Calculated properties

crystal  symmetry  system  functional  remark  result
polar orthorhombic (Pca21) ZrO2 with Gd on 3.12% of the cation sites, Sc on 3.12% of the cation sites and compensating vacancies on 1.56% of the O sites  -  stress-free, one quasi-random Zr30GdScO63 cell, lowest unconstrained path found for polarization reversal in 32 formula units  r²SCAN+rVV10  4f levels left out  volume per cation site (at the transition state) 34.11 Å³; computed band gap (at the transition state) 4.10 eV
iridium monosilicide (IrSi)  Pnma  nitrogen hopping between interstitial positions, direction of maximum diffusivity [010], in N₂ at 1 bar, extrapolated from infinite dilution, compound phases not considered  r²SCAN+rVV10 + harmonic transition-state theory on rescaled r²SCAN geometries and vibrations  not checked against measurements; reaching this path from the most stable site may cost more  log10 of the permeability in atoms/(m s) (100 °C) -21.6; log10 of the permeability in atoms/(m s) (400 °C) -4.1; log10 of the permeability in atoms/(m s) (800 °C) 4.0
surface reaction CHCHCCHCHC_ads → CCHCHCCHC_ads + H_ads on single-crystal Ni(111)  -  -  r²SCAN+rVV10//rev-vdW-DF2  the same calculation in rev-vdW-DF2 missed its lab check  activation barrier from the adsorbed reactant 0.70 eV
atomic F adsorbed on bare ZrN(100)  -  coverage 0.73 per nm²  r²SCAN+rVV10  the program warned about an electronic state  net Bader charge on the adsorbate -0.76 e; work function change on adsorption 0.40 eV; magnitude of the adsorbate's Hirshfeld spin moment 0.00 μB